First-principles data

According to HSE06, ZnInVO4F2 [Pna2_1, No. 33] has an ω of the strongest Raman mode in HSE06 of 887 1/cm, a HSE06 differential Raman cross section per unit volume of the most intense peak above 50 cm⁻¹ of 104.1 10⁻⁹ per cm and steradian, a total Raman scattering efficiency above 50 cm⁻¹ (HSE06, LO modes excluded) of 486.4 10⁻⁹ per cm and steradian, a fraction of the total integrated Raman intensity in the strongest peak (HSE06) of 21 % and a maximum phonon frequency ω_max at Γ (HSE06, no NAC) of 903 1/cm.
According to r2SCAN+rVV10, PbPoTe [Fmmm, No. 69] has a modulus of rigidity (G) of 15 GPa and an elastic modulus of 40 GPa.
At the r²SCAN level, BaAuO2 [P4/mmm, No. 123] shows a net magnetization of 0.0 μB per atom.
At the HSE06 level, Cu2ZnSiTeSe3 [Cm] shows a computed direct gap E_g^dir of 1.34 eV.
At the r²SCAN level, Be5Al3B4 [P-43m] shows an E_f of -0.1 eV/atom.
According to HSE06 with independent particles, at 1550 nm, 2H-MoSe2 [P63/mmc] (wavelength: 1550) has an index of refraction at λ = 1550 nm (HSE06, if hν is below the direct bandgap) of 3.54 and an optical birefringence at λ = 1550 nm calculated from HSE06 bands (provided ħω is below the direct bandgap) of 0.825.
According to r²SCAN, Hf3B2C2 [R-3m, No. 166] has an E_f of -1.1 eV/atom.
According to r²SCAN, BaMgSn2Te2O12 [P312, No. 149] (temperature: 300) has a lattice contribution to the c-axis thermal conductivity at room temperature from Boltzmann transport theory at the r2SCAN level of 2.54 W m-1 K-1.
According to r²SCAN, the (311) facet of D03 Fe3Ni has a specific surface energy of 2.6 J/m².
At the r²SCAN level, LiPtO(AsO4) [P-1, No. 2] shows a K_0 of 84 GPa.
At the r2SCAN+D4 level, the (011) facet of germanium monotelluride [Pnma, No. 62] shows a specific surface energy of 0.3 J/m².
According to r²SCAN, Zr5Ti2N6H2 [R-3m, No. 166] has a V/N of 11 Å3/atom.
At the Boltzmann equation in r2SCAN+rVV10 level, Rb2HgZn2GeTe6 [P2_1, No. 4] shows a relative coherence contribution to the lattice thermal conductivity at room temperature (dispersion-corrected r2SCAN) of 46 %, a κ_L,max/κ_L,min at room temperature (r2SCAN, BTE) of 1.37, a minimum principal component of κ_ph(300 K) from the BTE at the r²SCAN level of 0.26 W m-1 K-1, a mode-averaged phonon linewidth normalized by frequency at room temperature in r2SCAN with van der Waals corrections of 6.2 % and an isotropic average of the lattice thermal conductivity tensor at room temperature (Boltzmann transport, r2SCAN meta-GGA) of 0.30 W m-1 K-1.
According to HSE06+D3, potassium zirconate [P6_3/mcm, No. 193] has a net magnetization of 0.0 μB per atom.
In experiments on LaGaO3 (Pnma), the band gap is 4.4 eV (orthorhombic perovskite). According to an optimally tuned hybrid with spin-orbit coupling, orthorhombic lanthanum gallate has a computed bandgap energy of 6.0 eV.
According to r²SCAN, magnesium orthogermanate [I-42d, No. 122] has a net magnetization of 0.0 μB per atom.
At the self-consistent phonons (a learned potential corrected by r2SCAN, on DFT's structure as the potential relaxed it when warm) level, chalcopyrite CdSiAs2 [I-42d] (temperature: 300) shows a lowest static mode wavenumber in the superlattice at room temperature from SCPH using an r2SCAN-corrected machine-learned force field of 38 1/cm, a SCPH static frequency of the lowest cell-doubling phonon at room temperature with an r2SCAN-corrected MLIP of 42 1/cm, a static SCPH frequency of the lowest zone-center optical mode at room temperature using an r2SCAN-corrected MLIP of 49 1/cm, a lowest optical ω_static(Γ), if polar (SCPH, 300 K, r2SCAN-corrected MLP) of 49 1/cm, a degree of anharmonicity at room temperature (SCPH, machine-learned potential corrected to r2SCAN) of 0.2 and a volume at room temperature from SCPH with an r2SCAN-corrected machine-learned potential of 24.12 Å3/atom.
At the r2SCAN+rVV10 level, In3AlTi2Se10 [Cm, No. 8] shows a net magnetization of 0.0 μB per atom.
In experiments on MgTiO3 (R-3), the thermal conductivity is 6.7 W/(m K) (ceramic, 298 K, 1.7% porosity) and the thermal conductivity is 7.53 W/(m K) (commercial dielectric ceramic grade). At the Boltzmann equation in PET-MAD, on a structure that the potential relaxed and DFT didn't level, MgTiO3 [R-3] (temperature: 300) shows a relative coherence contribution to the lattice thermal conductivity at room temperature (BTE, machine-learned potential) of 5.20 %, a proportion of heat-carrying phonon scattering due to 4-phonon interactions at room temperature (Peierls-Boltzmann equation, machine-learning force field) of 4.8 %, a Λ at κ_cum/κ_L = 0.5 (MLP-based phonon BTE, 300 K) of 38.9 nm, a lattice thermal conductivity along the a axis at room temperature from the Boltzmann transport equation with a machine learning interatomic potential of 12.40 W m-1 K-1, a κ_ph,b (300 K, MLIP + BTE) of 12.40 W m-1 K-1 and a c-axis lattice thermal conductivity at room temperature from the Boltzmann transport equation with a machine-learned potential of 12.49 W m-1 K-1.
According to HSE06, AgHCl2 [R3m, No. 160] has a computed direct gap E_g^dir of 4.02 eV.
According to r2SCAN+rVV10, LaY3Rh3PtSbTe3 [Amm2, No. 38] has a V/N of 24 Å3/atom.
According to r2SCAN+rVV10, TlDyI3Br [Pc, No. 7] has a K_0 of 16 GPa.
At the a constant relaxation time in r2SCAN+U with spin-orbit coupling level, Tl2Ni2O7 [Fd-3m] (temperature: 900) shows an undoped Seebeck coefficient at 900 K of -54 μV K⁻¹.
According to r²SCAN, CrCoB8 [P2/m, No. 10] has a V/N of 7 Å3/atom.
At the r²SCAN level, ScSnS3 [C2/m] shows a K_0 of 42 GPa.
At the a model fitted to full electron-phonon transport (PBEsol, on bands fitted to HSE06's, with spin-orbit coupling) level, GaGeAsS [P-6m2, No. 187] (carriers: holes) shows a peak directionally averaged thermoelectric power factor for holes, predicted by a model fit to full matrix elements of 13 μW/(cm K²).
According to HSE06, CuSnNb3S6 [P6_3, No. 173] has a computed bandgap energy of 0.3 eV.
At the r²SCAN level, the (100) facet of Cu2In9N8 [I-4m2, No. 119] shows a specific surface energy of 1.4 J/m².
At the r2SCAN+rVV10 level, Sr6Sn2NF [Fm-3m, No. 225] shows a modulus of rigidity (G) of 35 GPa and an elastic modulus of 83 GPa.
At the r2SCAN+rVV10 level, CsLaIn4I8 [P1] shows a modulus of rigidity (G) of 6 GPa and an elastic modulus of 16 GPa.
Experiment gives PbSeO3 (P21/m) a density of 7 g/cm³ (monoclinic, 298 K). At the r2SCAN+rVV10 level, lead selenite [P2_1/m, No. 11] shows a density of 7.14 g/cm^3, a decomposition energy ΔE_d (compound minus competing phases) of -63 meV atom⁻¹ and a cohesive energy (E_coh) of 4.03 eV/atom.
According to r²SCAN, the (010) facet of YbTa2O6 [Pnma, No. 62] has a specific surface energy of 1.4 J/m².